Calculated properties

According to DFT-r2SCAN, an O atom (bonded to 1 In, 1 Ga and 1 Zn; 1.75 Å from the defect) at an O vacancy holding two H (charge 0; as one H on metal and a hydroxyl; the missing O was bonded to 3 In; nearest metals In at 2.0 Å, In at 2.1 Å, In at 2.3 Å, Zn at 3.0 Å and Zn at 3.2 Å) in amorphous InGaZnO4 (remark: not checked against measurements; a learned potential made the glass; it may ionize in a larger cell; includes a lasting rearrangement of the glass; with the core hole its sign may differ) has an O 1s BE shift (initial state only) vs. mean O BE of the defect-free film of 0.16 eV and an O 1s binding energy shift in the initial-state approximation, relative to the same atom without the defect of 0.64 eV.